At the vdW-DF level, Hf2TiVMo8 (P-4m2) shows an electronic density of states near the Fermi level (within about 0.4 eV) of 0.780 states/eV per atom.
According to r2SCAN meta-GGA, UFe₅Si₃ (P4/mmm, No. 123) (remark: doubtful) has an electronic density of states near the Fermi level (within about 0.4 eV) of 0.629 states/eV per atom, a spin polarization near EF of -27.11 % and a maximum spin magnetic moment on a single atom of 2.652 μ_B.
According to r2SCAN meta-GGA, a neutral v_{Mo} center in MoPt₃Ni₃ (P6₃/m, No. 176) (calculated in a cell of 28 atoms) has an electronic density of states near the Fermi level (within about 0.4 eV) of 1.231 states/eV per atom.
At the HSE06 hybrid DFT level, Mo₄MgAl₁₉ (P1, No. 1) (dopant pair: middle) shows an electronic density of states near the Fermi level (within about 0.4 eV) of 0.146 states/eV per atom.
At the DFT (PBEsol) level, a Ca_{Sr} center in SrPd₂InSi (P4/nmm, No. 129) (12.5% Ca substitution) shows an electronic density of states near the Fermi level (within about 0.4 eV) of 0.514 states/eV per atom.
According to r2SCAN meta-GGA, a neutral Sn_{Ga} center in Au₃InGaSn (P2₁/m, No. 11) (calculated in a cell of 24 atoms) has an electronic density of states near the Fermi level (within about 0.4 eV) of 0.331 states/eV per atom.
At the r2SCAN+rVV10 level, a neutral Fe vacancy (next to 4 Fe and 8 Mn) in Mn5Fe3 (Cmmm) (32-atom cell) (remark: doubtful: the result may owe much to the strain of another method's geometry) shows an electronic density of states near the Fermi level (within about 0.4 eV) of 0.887 states/eV per atom, a spin polarization near EF of -16.58 %, a total spin magnetic moment of the cell of 99.16 μ_B and a maximum spin magnetic moment on a single atom of 3.549 μ_B.
According to r2SCAN meta-GGA, Y₆InTe₅ (C2/m, No. 12) has an electronic density of states near the Fermi level (within about 0.4 eV) of 0.412 states/eV per atom.
At the DFT (PBEsol) level, a neutral In_{Bi} center in CaIn₂Bi (P4/mmm, No. 123) (calculated in a cell of 32 atoms) shows an electronic density of states near the Fermi level (within about 0.4 eV) of 0.452 states/eV per atom.
At the r2SCAN-L level, Co₂AlSi₂ (P3̄m1, No. 164) shows an electronic density of states near the Fermi level (within about 0.4 eV) of 0.339 states/eV per atom.
At the DFT-LDA level, CaPdAl2Si (Fmm2) shows an electronic density of states near the Fermi level (within about 0.4 eV) of 0.283 states/eV per atom.
According to HSEsol, a neutral v_{Zr} center in Hf₃Zr₃GaBi₂ (P6̄2m, No. 189) (calculated in a cell of 27 atoms) has an electronic density of states near the Fermi level (within about 0.4 eV) of 0.424 states/eV per atom.
According to r2SCAN meta-GGA, an Al_{Ni} center (next to 8 Cu and 4 Ni) in RhNi₅Cu₆ (P2/m, No. 10) (1/10 substitution) has an electronic density of states near the Fermi level (within about 0.4 eV) of 1.048 states/eV per atom, a spin polarization near EF of -38.95 %, a total spin magnetic moment of the cell of 4.057 μ_B and a maximum spin magnetic moment on a single atom of 0.630 μ_B.
According to DFT (PBEsol), V substituting for Ta (site 2 of 3) in TiTa5Al2C4 (P-3m1) (1 in 20) has an electronic density of states near the Fermi level (within about 0.4 eV) of 0.269 states/eV per atom.
According to DFT (PBEsol), CaYIr₄ (F4̄3m, No. 216) has an electronic density of states near the Fermi level (within about 0.4 eV) of 0.791 states/eV per atom.
According to SOGGA, a neutral Oᵢ center in Ni₆Zn₂Ge (P6̄2m, No. 189) (calculated in a cell of 27 atoms) has an electronic density of states near the Fermi level (within about 0.4 eV) of 0.857 states/eV per atom.